First-principles data

We ran MACE-MPA-0 (machine-learned potential) on LiMgRhH6 (F-43m) and found that its modulus of rigidity (Hill average) is 40.22 GPa, its isotropic Young's modulus in the Voigt–Reuss–Hill (VRH) scheme is 97.23 GPa, its elastic constant C11 is 103.8 GPa, its elastic constant C12 is 31.51 GPa, its elastic constant C44 is 43.20 GPa and its VRH Poisson's ratio is 0.209. We ran rev-vdW-DF2 on Pd6In3Mg2Ga (Cmmm) (remark: doubtful: it includes the strain energy of another functional's geometry) and found that its ΔE_f is -0.59 eV atom⁻¹. We ran PET-OMat-S (machine-learned potential) on orthorhombic Zr3Co4Ge4 (Immm) and found that its wavenumber of the lowest-lying optical phonon at the Brillouin zone centre (negative if imaginary) is 61.71 cm⁻¹. When LiCu3TiSe4 (P-43m) is calculated with WC, the calculated lowest direct band-gap energy E_dir is 1.719 eV. We ran r2SCAN on monoclinic TaGaSeCl4 (C2) and found that its wavenumber of the lowest-lying optical phonon at the Brillouin zone centre (negative if imaginary) is -27.17 cm⁻¹, its ε_∞ (isotropic average) is 4.309 and its directionally averaged long-wavelength refractive index is 2.076. We ran r2SCAN on orthorhombic Ca2PF (Pmmn) (+1% (001) biaxial strain) and found that its E(ε) − E(0) is 1.460 meV atom⁻¹ and its mean biaxial stress (tension positive) is 1.087 GPa. When monoclinic K2SnHfTeSe3 (Pm) is calculated with PBEsol, the volume per atom is 29.0 Å³/atom. We ran HSE06 on triclinic Zn2Hg4Se3S3 (P1) and found that its ΔE_f is -0.49 eV atom⁻¹.